{"compound": "amorphous Si3N4 film surface with NH2 and NH site densities of 4.3 and 4.3 nm⁻², respectively", "system": "reaction N-H* + Ru(EtCp)2 → N-Ru(EtCp)* + EtCpH (Ru(EtCp)2 = bis(ethylcyclopentadienyl)ruthenium) at a full inhibitor layer of 2,2,6,6-tetramethyl-3,5-heptanedione (enol) (bound by Hthd + NH2* → C11H19O2* + NH3; 1.7 per nm²), 1.16 nm² supercell", "method": "HSE06-D3(BJ)//r2SCAN+rVV10", "remark": "not checked against measurements; from a constrained structure, not a true saddle; its edge-sharing tetrahedra may be unusually reactive; one patch of a glass that a learned potential made; the slab has a lower form", "transition-state energy (relative to the separated reactants) [eV]": 7.90, "activation barrier (from the adsorbed state) [eV]": 8.71, "shift of the transition-state energy by the inhibitor (inhibited less uninhibited surface, each at its best site) [eV]": 6.23}
{"compound": "amorphous SiO2 with 4.1 OH/nm²", "system": "reaction O-H* + HfCpCl3 → O-HfCl3* + CpH (HfCpCl3 = trichloro(cyclopentadienyl)hafnium) at a full inhibitor layer of (dimethylamino)trimethylsilane (bound by SiMe3(NMe2) + H* → SiC3H9* + C2H7N; 2.8 per nm²), 1.45 nm² supercell", "method": "rev-vdW-DF2//r2SCAN+rVV10", "remark": "not checked against measurements; a higher saddle may lie on the way; one patch of a glass that a learned potential made; the slab has a lower form", "transition-state energy (relative to the separated reactants) [eV]": 2.44, "activation barrier (from the adsorbed state) [eV]": 2.92, "shift of the transition-state energy by the inhibitor (inhibited less uninhibited surface, each at its best site) [eV]": 2.27}
{"compound": "bare TiN(100)", "system": "reaction [CH3S]* + Ru(EtCp)2 → EtCp* + [CH3S]Ru(EtCp) (Ru(EtCp)2 = bis(ethylcyclopentadienyl)ruthenium) at a full inhibitor layer of methanethiol (bound by MeSH → CH3S* + ½ H2; 6.2 per nm²), 1.78 nm² cell", "method": "rev-vdW-DF2//r2SCAN+rVV10", "remark": "not checked against measurements; from a constrained structure, not a true saddle; its electronic state is in doubt", "transition-state energy (relative to the separated reactants) [eV]": 5.55, "activation barrier (from the adsorbed state) [eV]": 6.23}
{"compound": "clean Cu(111) surface", "system": "reaction Ru(EtCp)2 → C14H17Ru* + H* (by C-H scission; Ru(EtCp)2 = bis(ethylcyclopentadienyl)ruthenium) at a full inhibitor layer of pyridine (bound by pyridine → C5H4N* + ½ H2; 4.7 per nm²), 1.48 nm² supercell", "method": "rev-vdW-DF2//r2SCAN+rVV10", "remark": "not checked against measurements; the inhibitors move aside, over an unknown barrier", "transition-state energy (relative to the separated reactants) [eV]": 2.21, "activation barrier (from the adsorbed state) [eV]": 2.74, "shift of the transition-state energy by the inhibitor (inhibited less uninhibited surface, each at its best site) [eV]": 1.87, "reaction energy (from the separated reactants to the adsorbed products) [eV]": 1.80}
{"compound": "clean Ru(0001) surface", "system": "reaction [C4H7O]* + Ru(chd)(CO)3 → [C4H7O]Ru(chd)(CO)2* + CO (Ru(chd)(CO)3 = tricarbonyl(1,3-cyclohexadiene)ruthenium) at a full inhibitor layer of butanal (bound by butanal → C4H7O* + ½ H2; 3.8 per nm²), 1.57 nm² supercell", "method": "rev-vdW-DF2//r2SCAN+rVV10", "remark": "not checked against measurements; an unconfirmed saddle", "transition-state energy (relative to the separated reactants) [eV]": 1.99, "activation barrier (from the adsorbed state) [eV]": 2.62}
{"compound": "amorphous Al2O3 with 7.2 OH/nm²", "system": "reaction O-[C4H12NSi]* + MoCl5 → O-MoCl4* + [C4H12NSi]Cl at a full inhibitor layer of bis(dimethylamino)dimethylsilane (bound by SiMe2(NMe2)2 + H* → SiC4H12N* + C2H7N; 1.8 per nm²), 1.11 nm² supercell", "method": "optB88-vdW//r2SCAN+rVV10", "remark": "not checked against measurements; an unconfirmed saddle; one patch of a glass that a learned potential made; other bonds change too; the slab has a lower form", "transition-state energy (relative to the separated reactants) [eV]": 0.25, "activation barrier (from the adsorbed state) [eV]": 1.08}
{"compound": "clean W(110) surface", "system": "reaction Zr(NMe2)4 → C8H23N4Zr* + H* (by C-H scission; Zr(NMe2)4 = tetrakis(dimethylamido)zirconium) at a full inhibitor layer of aniline (bound by aniline → C6H6N* + ½ H2; 2.0 per nm²), 1.48 nm² supercell", "method": "optB88-vdW//r2SCAN+rVV10", "remark": "not checked against measurements", "transition-state energy (relative to the separated reactants) [eV]": -0.49, "shift of the transition-state energy by the inhibitor (inhibited less uninhibited surface, each at its best site) [eV]": 2.60, "reaction energy (from the separated reactants to the adsorbed products) [eV]": -1.33}
{"compound": "bare Mo(110)", "system": "reaction MoO2(acac)2 → C10H13MoO6* + H* (by C-H scission; MoO2(acac)2 = bis(acetylacetonato)dioxomolybdenum) at a full inhibitor layer of acetylacetone (enol) (bound by Hacac → C5H7O2* + ½ H2; 3.3 per nm²), 1.54 nm² cell", "method": "r2SCAN+rVV10", "remark": "not checked against measurements; an unconfirmed saddle", "transition-state energy (relative to the separated reactants) [eV]": 1.34, "activation barrier (from the adsorbed state) [eV]": 2.23, "shift of the transition-state energy by the inhibitor (inhibited less uninhibited surface, each at its best site) [eV]": 7.87}